Computed values

Crystal, Space group, Theory, Result
Sr2Ca3As3 (strontium calcium arsenide), "P6_3/mcm, #193", r²SCAN+rVV10, mean Bader charge (Sr) 1.35 e; mean Bader charge (Ca) 1.31 e; mean Bader charge (As) -2.12 e
Cs2CaCdP2, P-4m2, r²SCAN+rVV10, volume 31 Å³/atom
Y-Cu-Ga compound Y3Cu2Ga4, "C2/m, #12", r2SCAN meta-GGA, colour CIELAB (L*) 75; colour CIELAB (a*) 5; colour CIELAB (b*) 9; colour CIELAB (C*) 10
La-Ni-Ir compound La2NiIr, "P2_1/m, #11", r2SCAN meta-GGA, nearest neighbours (Ni–Ir) 2.73 Å; nearest neighbours (La–Ir) 2.93 Å